First-principles data

compound	system	method	remark	result
α-cristobalite SiO2(101) surface with 4.9 single silanol groups per nm²	C atom (in C3H7Cl3MoO; bonded to 3 H and C; one of 2 alike) of the adsorbed product of the step O-MoCl4* + iPrOH → O-MoCl3(OiPr)* + HCl (earlier: MoCl5 binds at O-H and loses Cl as HCl), coverage 0.61 × 10¹⁴ cm⁻²	PBEsol ΔSCF on r²SCAN+rVV10 geometries	not checked against measurements; the product may have lower forms	core-level C 1s binding-energy shift (relative to C bonded to 3 H and C in gaseous iPrOH) -0.15 eV
InGaZnO4 with an amorphous structure	O atom (bonded to 1 In, 1 Ga and 2 Zn; 2.73 Å from the defect) at an O vacancy holding two H (charge +2; as one H on metal and a hydroxyl; the missing O was bonded to 2 In, 1 Ga and 1 Zn; nearest metals Ga at 2.0 Å, In at 2.2 Å, Zn at 2.5 Å, In at 2.5 Å and Zn at 3.2 Å)	DFT-r2SCAN	not checked against measurements; a learned potential made the glass; without the cell's charged background, about 0.2 eV higher per unit of positive charge; with the core hole its sign may differ	initial-state chemical shift of the O 1s binding energy from its mean in the defect-free film -0.21 eV; O 1s binding energy shift in the initial-state approximation, relative to the same atom without the defect 0.19 eV